Computed values

compound; symmetry; system; method; remark; result
trigonal Nb2C; P-3m1; (11-20) face, 4.7-Å-thick slab; GGA-PBE; -; density of states N(E) averaged over approximately E_F ± 0.2 eV 0.873 states/eV per atom
tetragonal Nb2RuPt; P4/mmm; -; rev-vdW-DF2; -; "density of states N(E) averaged over approximately E_F ± 0.2 eV 0.761 states/eV per atom; mean Fermi velocity ⟨v_F⟩ 4.518 10⁵ m/s"
L10 NiCu; -; (110) face, 8.7-Å-thick slab; GGA-PBE; doubtful; density of states N(E) averaged over approximately E_F ± 0.2 eV 1.443 states/eV per atom
tetragonal Sr2SnBiP2; P4mm; (110) face, 6.3-Å-thick slab; r²SCAN; doubtful; density of states N(E) averaged over approximately E_F ± 0.2 eV 0.454 states/eV per atom
Sc2BC2; -; thin film exposing the (110) face, thickness ≈ 9 Å, Be substituted for the outermost Sc; GGA-PBEsol; -; density of states N(E) averaged over approximately E_F ± 0.2 eV 0.437 states/eV per atom
AgCuAl2; -; thin film exposing the (110) face, thickness ≈ 8 Å, Ni substituted for the outermost Ag; DFT-LDA; doubtful; density of states N(E) averaged over approximately E_F ± 0.2 eV 0.374 states/eV per atom
orthorhombic NbWB2; Amm2; -; DFT-LDA; -; "density of states N(E) averaged over approximately E_F ± 0.2 eV 0.365 states/eV per atom; mean Fermi velocity ⟨v_F⟩ 6.004 10⁵ m/s"
MgZn2-type Be2Cr; -; (10-10) face, 10.9-Å-thick slab; DFT-LDA; doubtful; density of states N(E) averaged over approximately E_F ± 0.2 eV 0.502 states/eV per atom
orthorhombic PtSi; -; (001) face, 8.9-Å-thick slab; GGA-PBEsol; -; density of states N(E) averaged over approximately E_F ± 0.2 eV 0.383 states/eV per atom
orthorhombic HfNiSi2; Pmn21; -; GGA-PBEsol; -; density of states N(E) averaged over approximately E_F ± 0.2 eV 0.281 states/eV per atom
TaSi2; -; (0001) film, about 11 Å thick; GGA-PBEsol; -; density of states N(E) averaged over approximately E_F ± 0.2 eV 0.733 states/eV per atom
orthorhombic WPt; Pmma; (001) face, 5.0-Å-thick slab; r²SCAN; -; density of states N(E) averaged over approximately E_F ± 0.2 eV 0.694 states/eV per atom
hexagonal Au2AgSn; P-6m2; (11-20) face, 8.3-Å-thick slab; PBE+D3(BJ); -; density of states N(E) averaged over approximately E_F ± 0.2 eV 0.317 states/eV per atom
tetrataenite (NiFe); -; (101) face, 10.1-Å-thick slab; GGA-PBE; -; "density of states N(E) averaged over approximately E_F ± 0.2 eV 0.833 states/eV per atom; spin polarization around the Fermi energy -60.71 %; maximum local spin moment 2.845 Bohr magnetons"
Mn2PdNi; -; thin film exposing the (110) face, thickness: approx. 8 Å, indexing: ordered cell, substitution: Cr for outermost Mn; GGA-PBE; -; "density of states N(E) averaged over approximately E_F ± 0.2 eV 1.071 states/eV per atom; spin polarization around the Fermi energy 28.48 %; maximum local spin moment 3.618 Bohr magnetons"
CdI2-type FeBr2; P-3m1; ultrathin sheet, layer number N = 1; GGA-PBE; -; "density of states N(E) averaged over approximately E_F ± 0.2 eV 1.053 states/eV per atom; spin polarization around the Fermi energy -100 %; maximum local spin moment 3.365 Bohr magnetons"